Computed values

Formula; Symmetry; Case; Theory; Result; expt.
CsGaSnTe4; P4/n; temperature: 300; r2SCAN+rVV10; phonon thermal conductivity along the c axis at 300 K from r2SCAN Boltzmann transport calculations 1.09 W/m-K; -
AgAlGeO4; I-4; -; r2SCAN+rVV10; "mass per unit volume 4.61 g/cm3; decomposition energy ΔE_d (compound minus competing phases) 99 meV per atom; E_coh 5.18 eV per atom"; -
Ta3O2(221); P4/mmm; -; r²SCAN; WF 3.6 eV; -
MgZn4O5; I-4; -; HSE06; calculated electronic band gap 2.9 eV; Zn0.8Mg0.2O (alloy, wurtzite, P63mc): optical gap 3.75 eV (film, 300 K, nominal composition, Mg fraction 0.1725 by EDX, Tauc plot of absorption)